- tetragonal Cu<sub>2</sub>SrO<sub>2</sub>(100) slab (No. 141), terminated by a half layer of Cu over SrCuO<sub>2</sub>: r²SCAN surface energy γ 0.8 J/m^2
- CaIrO3-type magnesium metagermanate, interstitial germanium: r2SCAN with HSE06 band edges (remark: further charges may be stable) (4+/2+) CTL above the VBM 2.29 eV, (4+/2+) CTL below the CBM 2.44 eV, (2+/0) CTL above the VBM 3.90 eV, (2+/0) CTL below the CBM 0.83 eV
- hexagonal La2O3 (P-3m1), vacancy of O next to a vacancy of O: HSE06 (remark: v_O–v_O(+4) may not be converged) net spin moment at charge +4 0 μB
- 3C-silicon carbide, aluminum at the silicon position neighboring a silicon-site vacancy: HSE06 (remark: Al_Si–v_Si(0) can rearrange into a lower defect; Al_Si–v_Si can rearrange into a lower defect; Al_Si(0) may not be converged; v_Si can rearrange into a lower defect) binding energy ((Al<sub>Si</sub>-V<sub>Si</sub>)<sup>×</sup> formed from Al<sub>Si</sub><sup>×</sup> + V<sub>Si</sub><sup>×</sup>, energy cost of separating the pair) 0.34 eV
- TaNbC (C2/m), (20-1) surface, ending in Nb over C: r²SCAN displacement of surface niobium atoms away from the middle of the slab -0.13 angstrom
- PtPS4 (P-1), (110) surface, ending in S over S and S: r2SCAN+rVV10 vacuum work function 6.1 eV
- o-zirconium(IV) nitride, tantalum at the zirconium position, site 4c at 0.07 0.25 0.12: r2SCAN with HSE06 band edges (remark: further charges may be stable) (+/0) CTL below the CBM 0.01 eV
- monoclinic V<sub>2</sub>Te<sub>3</sub>(20-1) slab (No. 12), terminated by Te over Te and Te: r2SCAN+rVV10 surface energy γ 0.2 J/m^2